Computed values

| Compound | Space group | Case | Method | Remark | Result | measured |
|---|---|---|---|---|---|---|
| IGZO | P2/m, #10 | complex formed by N substituting for O and Sn substituting for Ga, ordered mixed crystal | HSE06 | - | magnetic moment (q = +1) 1 Bohr magnetons; magnetic moment (q = 0) 0 Bohr magnetons | - |
| Ti0.875Ir0.125O2 | Pbca | random alloy | r²SCAN | - | V/N 10.8 A^3/atom | - |
| (10-10)-oriented ScPd2Zn3 surface | P6/mmm, #191 | top layer a half-occupied layer of Pd, then 2 Zn and, on the other side, top layer a half-occupied layer of Pd, then ScZn | r²SCAN | - | surface energy averaged over both terminations 1.43 J m-2; average tensile surface stress (τ_11 + τ_22)/2 1.1 N/m | - |
| KBi2CuS4 | Cmc21 | K on Bi's site, site 4a at 0 0.38 0.83 | r2SCAN with HSE06 band edges | further charges may be stable | (-1/-2) CTL above the VBM 0.34 eV; (-1/-2) CTL below the CBM 1.16 eV | - |
| diamond (carbon) | - | (1 0 0) facet, top layer C, then C | r²SCAN | - | E_surf 5.18 J m-2 | C (diamond, Fd-3m): surface energy = 5 J/m² (freshly cleaved, rounded value) |
| (0 0 1)-oriented Nb5Ga surface | Cmmm, #65 | top layer 3 Nb, then Nb2Ga and, on the other side, top layer Nb2Ga, then 3 Nb | r²SCAN | - | surface energy averaged over both terminations 2.42 J m-2; average tensile surface stress (τ_11 + τ_22)/2 2.8 N/m | - |
| CH3NH3AsO2·H2O | P21 | (001) surface, ending in H over O | r2SCAN+rVV10 | - | isotropic surface stress f (tensile positive) 0.1 N/m | - |
| wurtzite aluminum nitride | P6_3mc, #186 | complex formed by Zr substituting for Al and a missing Al atom | PBE0 | - | (+2/+1) CTL above the VBM 0.47 eV; (+1/0) CTL above the VBM 1.39 eV; (0/-1) CTL above the VBM 2.38 eV; (-1/-2) CTL above the VBM 2.80 eV | - |
| (10-11)-oriented Li2CuAs surface | P6_3/mmc, #194 | top layer Li, then LiCu | r²SCAN | - | workfunction 2.70 eV | - |
| AgCu2PS4 | I-42m, #121 | F substituting for S, under the most favorable growth conditions for the defect | r2SCAN with HSE06 band edges | - | formation energy (charge +1, Fermi level at VBM) 0.16 eV; formation energy (charge -1, Fermi level at VBM) 2.56 eV | - |
| CaY2ZrO6 | R3, #146 | Y-on-Ca antisite defect, under the most favorable growth conditions for the defect | r2SCAN with HSE06 band edges | - | formation energy (charge +1, Fermi level at VBM) -4.54 eV; formation energy (charge 0, Fermi level at VBM) 0.80 eV; formation energy (charge -2, Fermi level at VBM) 12.94 eV; formation energy (charge -3, Fermi level at VBM) 19.25 eV | - |
| rutile tin dioxide | - | complex formed by Ga substituting for Sn and Zn substituting for Sn | r²SCAN | - | E_rel (lowest found at r = 4.76 Å, q = -3, zero at the nearest pair) -0.25 eV | - |